Simulation summary

r²SCAN run on YAgGe2 (space group P2_1/m) finished: field gradient Vzz (Y) = 0.46 ×10²¹ V/m², field gradient's asymmetry (Y) = 0.26, field gradient Vzz (Ag) = -2.91 ×10²¹ V/m², field gradient's asymmetry (Ag) = 0.18